Task: estimate the PBEsol+DMFT at 600 K with a fixed double counting, paramagnetic result for Ru3CrSi3 [Pnma, orthorhombic] (double counting: fixed, bands: pbesol, kelvin: 600).
Answer: DMFT-calculated electronic gap of the paramagnet 0.0 eV, long-time local moment from DMFT 2.38 Bohr magnetons and instantaneous on-site magnetic moment m_inst (DMFT) 2.91 Bohr magnetons

Q: What does PBEsol+DMFT at 600 K with a fixed double counting, paramagnetic give for Mn4YLu [F-43m, cubic] (double counting: fixed, bands: pbesol, kelvin: 600)?
A: The DMFT-calculated electronic gap of the paramagnet is 0.0 eV, the DMFT long-time local moment along one axis in the paramagnetic state, maximum over sites is 3.28 Bohr magnetons and the highest DMFT-calculated instantaneous local moment along the quantization axis is 3.51 Bohr magnetons.

Q: What does PBEsol+DMFT at 600 K with a fixed double counting, paramagnetic give for LaNiGe3 [I4mm]?
A: The DMFT-calculated electronic gap of the paramagnet is 0.0 eV, the mass enhancement m*/m from DFT+DMFT is 1.05, the electronic specific heat coefficient γ per formula unit from dynamical mean-field theory is 2.8 mJ/(mol K²), the highest DMFT-calculated instantaneous local moment along the quantization axis is 0.98 Bohr magnetons and the DMFT long-time local moment along one axis in the paramagnetic state, maximum over sites is 0.02 Bohr magnetons.

Q: What does r²SCAN+DMFT at 600 K with a fixed double counting, paramagnetic give for Fe3MoY2 [P6_3/mmc, hexagonal] (double counting: fixed, bands: r2scan, kelvin: 600)?
A: The DMFT-calculated electronic gap of the paramagnet is 0.0 eV, the DMFT long-time local moment along one axis in the paramagnetic state, maximum over sites is 0.59 Bohr magnetons and the highest DMFT-calculated instantaneous local moment along the quantization axis is 1.89 Bohr magnetons.